Computed values

Within r2SCAN, Cs6FeNiO5 (space group Cm, #8) is found to have a maximum local spin moment of 3.440 μB.
thortveitite-type Mn2P2O7 (space group C2/m, #12) (+1% (100) biaxial strain, out-of-plane dimension fixed) was studied in AM05, where its maximum local spin moment equals 4.604 μB, its energy difference ΔE with respect to the unstrained lattice equals 1.939 meV/atom and its average in-plane normal stress (+ tensile, − compressive) equals 2.650 GPa.